Simulation summary

* TiTa2C2 (C2/c, #15): DFT-PBEsol (remark: without LO-TO splitting) highest phonon wavenumber at q = 0 (without LO–TO splitting) 727 cm-1